When a MoO3/HgI2 heterobilayer is calculated with r²SCAN+rVV10 (remark: unreliable, as it has next to no gap), the interlayer binding energy is 6.47 meV/Å², the d_interlayer is 3.17 Å and the interface dipole Δ is 0.357 eV. When a PtSSe/MoTeSe heterobilayer is calculated with r²SCAN+rVV10, the interlayer binding energy is 16.1 meV/Å², the d_interlayer is 3.50 Å and the interface dipole Δ is -0.0304 eV. We ran r²SCAN+rVV10 on a WTeS/WSe2 heterobilayer and found that its interlayer binding energy is 17.7 meV/Å², its d_interlayer is 3.45 Å and its interface dipole Δ is 0.0625 eV. When a SnSe2/WSeS heterobilayer is calculated with r²SCAN+rVV10, the interlayer binding energy is 15.1 meV/Å², the d_interlayer is 3.42 Å and the interface dipole Δ is -0.0150 eV.